First-principles data

orthorhombic GaAu (Pnma), (100) surface, 6.2 Å slab by r2SCAN (remark: doubtful: it includes the strain energy of another functional's geometry) → surface energy γ 0.88 J m-2
rhombohedral Sr₂NF (R3̄m), (112̄0) surface, 3.8 Å slab by PBE+D3(BJ) (remark: doubtful: it includes the strain energy of another functional's geometry) → surface energy γ 0.90 J m-2
hexagonal Zr₃HfN₄ (P6̄m2), (112̄0) surface, 7.9 Å slab by PBEsol → surface energy γ 2.82 J m-2
cubic Ag₃Ti (Pm3̄m), (111) surface, 4.7 Å slab by EAM (force field) → surface energy γ 1.02 J m-2
tetragonal PdFe₂Ru (P4/mmm), (110) surface, 4.2 Å slab by MACE-MPA-0 (machine-learned potential) (remark: not the ground state) → surface energy γ 1.69 J m-2
PbSi7 (R3m), (11-20) surface, 9.9 Å film by PET-OMAD-S (machine-learned potential) → surface energy γ 1.09 J m-2
chalcopyrite AgGaS2 (I-42d), (110) surface, 10.0 Å film by r2SCAN (remark: doubtful: it includes the strain energy of another functional's geometry) → surface energy γ 0.45 J m-2
tetragonal Al₃AuLa (I4mm), (100) surface, 4.4 Å slab by PBEsol (remark: doubtful: it includes the strain energy of another functional's geometry) → surface energy γ 1.37 J m-2
tetragonal FeMnV₂ (P4/mmm), (110) surface, 8.0 Å slab by BLYP (remark: doubtful: it includes the strain energy of another functional's geometry) → surface energy γ 2.19 J m-2
trigonal Al₂V₃TiC₂ (P3m1), (112̄0) surface, 7.3 Å slab by revPBE (remark: doubtful: it includes the strain energy of another functional's geometry) → surface energy γ 2.70 J m-2
orthorhombic Al₄GaSb₅ (Imm2), (100) surface, 8.7 Å slab by PBE+D3 (remark: doubtful: it includes the strain energy of another functional's geometry) → surface energy γ 0.68 J m-2
trigonal Ge₅SiC₂ (P3m1), (112̄0) surface, 7.2 Å slab by PBE (remark: doubtful: it includes the strain energy of another functional's geometry) → surface energy γ 0.54 J m-2
rhombohedral Mg₂AsI (R3m), (112̄0) surface, 6.7 Å slab by PW91 (remark: doubtful: it includes the strain energy of another functional's geometry) → surface energy γ 0.32 J m-2
matlockite (PbFCl) (P4/nmm), (100) surface, 8.1 Å film by PBEsol → surface energy γ 0.27 J m-2
rhombohedral Ga₂NAs (R3m), (112̄0) surface, 5.4 Å slab by PBEsol → surface energy γ 0.53 J m-2
alpha-PbO2-type GeO₂, (001) surface, 7.3 Å slab by SevenNet-0 (machine-learned potential) → surface energy γ 1.08 J m-2
orthorhombic Ni₄As₃Bi (Imm2), (100) surface, 5.5 Å slab by PBEsol → surface energy γ 1.06 J m-2
monoclinic TiZrGeSi₃ (C2), (100) surface, 6.6 Å slab by r2SCAN → surface energy γ 1.64 J m-2
monoclinic Mg₃Pb₂SnSe₆ (C2/m), (010) surface, 18.5 Å slab by r2SCAN → surface energy γ 0.47 J m-2
Heusler InCu₂Lu, (110) surface, 6.8 Å slab by PET-OMat-S (machine-learned potential) → surface energy γ 1.16 J m-2
MgGeO₃ ilmenite, (0001) surface, 13.9 Å slab by LDA (remark: doubtful: it includes the strain energy of another functional's geometry) → surface energy γ 1.31 J m-2
monoclinic GeSi₂C₂Sn (Cm), (010) surface, 3.4 Å slab by PBEsol → surface energy γ 0.93 J m-2
cubic Mn (Fm3̄m), (110) surface, 5.0 Å slab by PBE (remark: doubtful) → surface energy γ 3.05 J m-2
monoclinic GaAlIn₃N₂Sb₃ (Cm), (010) surface, 4.0 Å slab by PET-MAD-S 1.6 (machine-learned potential) → surface energy γ 0.27 J m-2